Calculated properties

With DFT-PBEsol, we obtain for the MgVGe (100) surface in #129 (3.8 Å film) an average nearest-neighbor distance of 2.527 Å, a distance between the top and bottom atomic planes of the slab of 1.968 Å and a shortest interatomic distance of 2.412 Å. With DFT (LDA), we obtain for CaMg$_{8}$Al$_{4}$ in #12 an electronic DOS in a window of about ±0.4 eV centered on the Fermi energy of 0.407 states/eV per atom. Calculations on the MgNiN (110) surface in #123 (8.8 Å film) with DFT-r2SCAN yield a calculated band-gap energy of 0.0 eV. Calculations on V$_\text{Hf}^{0}$ in Hf$_{4}$Ru$_{7}$Si$_{6}$ in #229 (34-atom cell) with vdW-DF2 yield an electronic DOS in a window of about ±0.4 eV centered on the Fermi energy of 0.747 states/eV per atom. Calculations on Cd$_\text{Au}$ (next to 7 Ag, 3 Au and 2 Sn) in Au$_{5}$Ag$_{5}$Sn$_{2}$ in #12 (1 in 15) with HSE12s yield an electronic DOS in a window of about ±0.4 eV centered on the Fermi energy of 0.234 states/eV per atom. With LAK, we obtain for RbGaBr$_{6}$ in #1 (remark: doubtful: it includes the strain energy of another functional's geometry) a formation energy per atom of -1.2 eV per atom. With DFT-HSE06, we obtain for Si$_\text{Ga}$ (4-fold site) in La$_{2}$Au$_{4}$AgGa$_{3}$ in #21 (1 in 9) an electronic DOS in a window of about ±0.4 eV centered on the Fermi energy of 0.427 states/eV per atom. Calculations on I substituting for S (2-fold site) in InAlS2 in C2/m (1 in 16) with PET-OMat-S (machine-learned potential) yield a ΔE$_{sub}$ of 0.8 eV.